First-principles data

With r²SCAN+rVV10, we obtain for the band of the symmetric C-H stretch of CH3 bonded to Pt (3 modes per cell) at the reacting site after the step Pt(MeCp)Me3 → C9H15Pt* + H* (Pt(MeCp)Me3 dissociates at a C-H bond of the ring's methyl) on Ru(0001), with a quarter layer of O in hcp hollows (2×2) (1.0 nm² cell) (remark: not checked against measurements; the product may have lower forms) an infrared intensity (per cell, field normal to the surface) of 31 km/mol.